Calculated properties

formula  symmetry  method  computed band gap Eg [eV]
KGaS₂ (potassium thiogallate)  I4̄2d  HSE06  3.72
YGaN₂  Pna2₁  HSEsol  3.61